Simulation summary

According to DFT (PBEsol), a sheet of tungsten disulfide (WS2) (+2% biaxial strain in its plane) has a lowest optical phonon at the zone centre (negative if imaginary) of 289.6 cm⁻¹.
At the AM05 level, rhombohedral ScInN2 (space group R-3m) (+0.75% biaxial strain in the (0001) plane) shows a lowest optical phonon at the zone centre (negative if imaginary) of 134.4 cm⁻¹.
At the DFT (PBE) level, rhombohedral Sn3Ge3N8 (space group R-3m) shows a lowest optical phonon at the zone centre (negative if imaginary) of 91.04 cm⁻¹.
At the PET-OMat-S (machine-learned potential) level, tetragonal GaSc4N5 (space group I4/m) shows a lowest optical phonon at the zone centre (negative if imaginary) of 61.28 cm⁻¹.
At the DFT (PBE) level, tetragonal SrCaHf2O6 (space group P4/mmm) shows a lowest optical phonon at the zone centre (negative if imaginary) of -136.7 cm⁻¹.
According to MACE-MPA-0 (machine-learned potential), rhombohedral ScBiAl2O6 (space group R32) has a lowest optical phonon at the zone centre (negative if imaginary) of -217.5 cm⁻¹.
According to TPSS, rutile titanium dioxide (space group P4_2/mnm) has a lowest optical phonon at the zone centre (negative if imaginary) of 126.1 cm⁻¹.
At the DFT (PBEsol) level, Sr2HfGeO6 (space group Fm-3m) shows a lowest optical phonon at the zone centre (negative if imaginary) of -96.05 cm⁻¹ and a mean electronic relative permittivity of 4.329.
At the CHGNet 0.3.0 (machine-learned potential) level, trigonal Zn4S3Se (space group P3m1) (at 3 GPa) shows a lowest optical phonon at the zone centre (negative if imaginary) of 43.60 cm⁻¹.
According to PET-MAD-S 1.6 (machine-learned potential), rhombohedral Al2AsSb (space group R3m) (-1% uniaxial strain along [11-20]) has a lowest optical phonon at the zone centre (negative if imaginary) of 61.93 cm⁻¹.
According to DFT (PBE), trigonal GaAl2BN4 (space group P3m1) has a lowest optical phonon at the zone centre (negative if imaginary) of 127.6 cm⁻¹ and a mean electronic relative permittivity of 5.032.
According to vdW-DF-C09, MgAg2In (space group Fm-3m) (on the lattice of MgAg2Cd) has a lowest optical phonon at the zone centre (negative if imaginary) of 103.1 cm⁻¹.